First-principles data

We ran r2SCAN on a (101)-oriented rutile NbO2 surface and found that its surface energy per unit area is 1.05 J m-2. We ran r2SCAN+U on CuCo2FeO5 [Cmcm] and found that its maximum on-site magnetic moment is 3.64 Bohr magnetons, its saturation magnetic polarisation Js is 0.00 T and its E(lowest non-FM order) − E(FM) is -57 meV per magnetic atom. We ran r2SCAN+rVV10 on NaBi2InSe4 [#166] and found that its total magnetic moment per atom is 0.00 μB/atom. When BaP2 [#14] is calculated with the learned potential PET-MAD, at its own relaxed structure and not DFT's, the equilibrium volume predicted by a machine-learned interatomic potential is 27.01 Å³ per atom, the MLIP formation energy (MLIP-relaxed structures) is -1.017 eV/atom and the MLIP energy above competing phases (MLIP-relaxed structures) is 2 meV per atom.